* tetragonal ZrHfO4 in I41/amd, v_Zr^{0} center, 24-atom cell, from the pure elements: HSE06 (remark: doubtful: it includes the strain energy of another functional's geometry) ΔEf 18.5 eV
* monazite LaPO4, v_La^{0} center, 24-atom cell, from the pure elements: r²SCAN+rVV10 ΔEf 16.5 eV
* rhombohedral AlAgMo3Nb3 in R3, v_Ag^{0} center, 32-atom cell, from the pure elements: SevenNet-0 (machine-learned potential) ΔEf 1.1 eV
* monoclinic AuAgK4P2 in C2/m, Au_i^{0} center, 32-atom cell, from the pure elements: optB86b-vdW (remark: doubtful: it includes the strain energy of another functional's geometry) ΔEf 1.4 eV
* triclinic AlIn5As2Sb4 in P1, As_Sb^{0} center (site 4 of 4), 36-atom cell, from the pure elements: r2SCAN ΔEf -0.3 eV
* InGaPSb in I212121, neutral Ga-on-Sb antisite, 32-atom cell, from the pure elements: r2SCAN ΔEf 1.6 eV
* triclinic MoW3S3Te5 in P1, v_W^{0} center (site 1 of 3), 24-atom cell, from the pure elements: SevenNet-0 (machine-learned potential) (remark: doubtful: it includes the strain energy of another functional's geometry) ΔEf 1.7 eV
* hexagonal Zr5Si4 in P63/mcm, v_Si^{0} center (8-fold site), 36-atom cell, Si-rich: r²SCAN+D3(BJ)-ATM ΔEf 1.1 eV
* tetragonal Ru2LaBaGe2 in P4mm, v_Ge^{0} center (site 2 of 2), 24-atom cell, from the pure elements: LAK (remark: doubtful: it includes the strain energy of another functional's geometry) ΔEf 3.4 eV
* orthorhombic Ni2Pd4Ge2Si in Amm2, Pd_Si^{0} center, 36-atom cell, from the pure elements: PET-OMat-S (machine-learned potential) ΔEf 3.4 eV
* orthorhombic In3PAsSb in Pmm2, Sb_As^{0} center (site 1 of 2), 24-atom cell, from the pure elements: PBEsol ΔEf 0.3 eV
* La5Pb3S in P63/mcm, neutral Pb vacancy, 36-atom cell, from the pure elements: PBEsol ΔEf 2.8 eV
* tetragonal Cs2BrClF2 in I4mm, v_Cs^{0} center (site 1 of 2), 30-atom cell, from the pure elements: r²SCAN+D3(BJ)-ATM ΔEf 5.8 eV
* tetragonal Cu4Rh2La in I4/mmm, Rh_Cu^{0} center, 28-atom cell, from the pure elements: r2SCAN ΔEf -0.3 eV
* CuAlSeTe in I212121, neutral Te vacancy, 32-atom cell, from the pure elements: PET-OMat-S (machine-learned potential) ΔEf 2.6 eV
* YAu2Al4Si in P4/nmm, neutral Al-on-Au antisite (8-fold site), 32-atom cell, from the pure elements: PBEsol ΔEf 2.5 eV
* Y8Si3Te3Se in R-3m, neutral H interstitial, 30-atom cell, from the pure elements: HSE06 (remark: doubtful: it includes the strain energy of another functional's geometry) ΔEf -0.5 eV
* hexagonal Zn3Rh2La in P6/mmm, v_Rh^{0} center, 36-atom cell, from the pure elements: PBEsol ΔEf 1.4 eV
* trigonal Ni4Pt3Ge4 in P3m1, v_Pt^{0} center (14-fold site), 33-atom cell, from the pure elements: HSE06 (remark: doubtful: it includes the strain energy of another functional's geometry) ΔEf 1.3 eV
* hexagonal FeNbB4 in P6/mmm, O_i^{0} center, 24-atom cell, from the pure elements: MS0 (remark: doubtful: it includes the strain energy of another functional's geometry) ΔEf 4.0 eV
* cubic HfK2PoO6 in Fm-3m, Hf_K^{0} center, 30-atom cell, from the pure elements: r²SCAN+D3(BJ) ΔEf -1.9 eV
* hexagonal GaRuSc in P-62m, Ru_Ga^{0} center (next to 3 Ru and 6 Sc), 27-atom cell, from the pure elements: HSE06 (remark: doubtful: it includes the strain energy of another functional's geometry) ΔEf 1.6 eV
* monoclinic AlW5Ta6 in C2/m, v_Ta^{0} center (next to 1 Al, 6 Ta and 7 W), 24-atom cell, from the pure elements: PET-MAD-S 1.6 (machine-learned potential) ΔEf 4.3 eV
* trigonal NbTa2Hf3N6 in P3m1, v_Hf^{0} center (site 2 of 3), 48-atom cell, from the pure elements: r2SCAN (remark: doubtful) ΔEf 2.3 eV
* orthorhombic Ga7InP2As6 in Cmm2, v_As^{0} center (site 2 of 3), 32-atom cell, from the pure elements: optB88-vdW (remark: doubtful: it includes the strain energy of another functional's geometry) ΔEf 2.0 eV
* tetragonal SnAg6Sb in P4/mmm, v_Sn^{0} center, 32-atom cell, from the pure elements: MACE-MPA-0 (machine-learned potential) ΔEf 0.8 eV
* Ta5As2P3 in P-6m2, neutral P-on-As antisite, 30-atom cell, from the pure elements: PET-MAD-S 1.6 (machine-learned potential) ΔEf -0.7 eV
* orthorhombic MoMgO4 in Cmcm, Cu_i^{0} center, 36-atom cell, from the pure elements: BEEF-vdW (remark: doubtful: it includes the strain energy of another functional's geometry) ΔEf 2.5 eV
* Ti4Ir3 in P-1, neutral Ti vacancy (site 5 of 5), 28-atom cell, Ti-rich: r2SCAN ΔEf 2.6 eV
* hexagonal HfNi6Ge4 in P-6m2, v_Ni^{0} center (11-fold site), 33-atom cell, from the pure elements: mBEEF (remark: doubtful: it includes the strain energy of another functional's geometry) ΔEf 1.3 eV
* tetragonal Al3ZrHf12 in P4/mmm, v_Hf^{0} center (site 4 of 5), 32-atom cell, from the pure elements: r2SCAN ΔEf 2.5 eV
* TaNb2WS8 in Imm2, neutral W-on-Nb antisite, 24-atom cell, from the pure elements: optB88-vdW (remark: doubtful: it includes the strain energy of another functional's geometry) ΔEf 0.6 eV